{"compound": "cubic TaMn(110)", "space_group": "Pm-3m, No. 221", "system": "10.7 Å thick layer", "method": "optPBE-vdW", "remark": "doubtful: it includes the strain energy of another functional's geometry", "surface energy [J/m2]": 3.0}
{"compound": "orthorhombic Mo2AlSiGe2", "space_group": "Amm2, No. 38", "method": "optB88-vdW", "computed band gap [eV]": 0.0}